| Crystal | Space group | System | Theory | Formation energy of interstitial H⁺ with the Fermi level at the valence band maximum (DD-RSH-CAM, H2 gas reference) [eV] |
|---|---|---|---|---|
| Na3Cd2SbO6 | Fddd | interstitial H | the study of a defect in DD-RSH-CAM (with r²SCAN's lattice and size correction) | -2.42 |
| InAlO3 | Pnma | interstitial H | the study of a defect in DD-RSH-CAM (with r²SCAN's lattice and size correction) | -3.84 |
| Li2Sn3O7 | C2 | interstitial H | the study of a defect in DD-RSH-CAM (with r²SCAN+rVV10's lattice and size correction) | -4.06 |
| wolframite-type MgWO4 | - | interstitial H | the study of a defect in DD-RSH-CAM (with r²SCAN's lattice and size correction) | -3.71 |